DFT results

| Compound | Symmetry | System | Theory | Remark | Result |
|---|---|---|---|---|---|
| murashkoite (FeP) | - | Se incorporated on the P sublattice, doped at 1 in 16, biaxially strained by +4.5% in the (001) plane | DFT-PBEsol | - | unit-cell parameter a 5.328 Å; cell parameter along the b axis 3.140 Å; lattice parameter c 5.571 Å; mean distance between the dopant and its 6 nearest neighbours 2.368 Å; relative change in volume per atom 0.469 % |
| Si4Ge3Sn | P3m1 | neutral vacancy on the Si sublattice (next to 4 Si), simulation box of 32 atoms | DFT (r2SCAN) | - | density of states within about 0.4 eV of the Fermi energy 0.176 states/eV per atom |
| zinc tin oxide ZnSn2O5 | Cmcm | (001) facet, thickness t = 15.4 Å | DFT-PBEsol | - | mean NN distance 2.000 Å; vertical distance between the film's topmost and bottommost nuclei 13.79 Å; shortest nearest-neighbor distance 1.891 Å |
| indium gallium aluminum antimonide In2GaAlSb4 | Cm | (010) facet, thickness t = 6.8 Å | DFT-PBE | - | surface formation energy 0.4 J/m2 |
| Ca4PSbO(100) slab | I4mm | thickness t = 11.3 Å | DFT-PBEsol | - | electron work function 3.1 eV |
| barium zinc molybdenum oxide Ba2ZnMoO6 | Fm-3m | neutral vacancy on the Zn sublattice, simulation box of 40 atoms | DFT (r2SCAN) | - | total spin magnetic moment of the cell 2 μB; highest spin moment of any atom 0.161 μB |
| Bi4P2Te5Se | P3m1 | neutral vacancy on the Bi sublattice (site 2 of 4), simulation box of 36 atoms | DFT-PBEsol | - | mean outward relaxation of the nearest neighbours around the defect 0.029 Å; maximum host-atom displacement 0.184 Å |
| strontium zirconium ruthenium oxide Sr2ZrRuO6 | I4/m | F incorporated on the O sublattice (4-fold site), F doping level: 16.7% | hybrid DFT (HSE06) | - | total spin magnetic moment of the cell 1 μB; highest spin moment of any atom 0.824 μB |
| palladium platinum telluride PdPtTe2 | C2/m | (001) facet, thickness t = 13.6 Å | DFT-PBE | - | surface formation energy 0.6 J/m2 |
| Janus SnSSe | - | 2D sheet, 1L nanosheet | PBE+D3(BJ) | doubtful | CBM depth below vacuum 5.0 eV |
| palladium tin germanide Pd2SnGe | Pmn2_1 | (100) facet, thickness t = 3.6 Å | DFT-PBEsol | doubtful: it includes the strain energy of another functional's geometry | surface formation energy 1.1 J/m2 |
| Mn-Fe compound MnFe2 | Fmmm | (001) facet, thickness t = 11.9 Å | MEAM (force field) | - | surface formation energy 2.3 J/m2 |
| hafnium titanium nickel silicide HfTi2NiSi4 | Pm | - | PET-OMat-S (machine-learned potential) | - | average volume per atom 15 Å³ per atom |
| cesium yttrium oxide CsYO2 | P6_3/mmc | neutral Li interstitial, 32-atom cell, chemical potentials of the pure elements | MACE-MPA-0 (machine-learned potential) | - | ΔEf 0.4 eV |
| β-SiC(110) slab | - | 4.6-Å-thick slab passivated with hydrogen | HSE06@PBE | - | IP 5.9 eV |
| B27 TiSi | - | neutral Ti self-interstitial, simulation box of 32 atoms | DFT (r2SCAN) | - | maximum host-atom displacement 2.246 Å |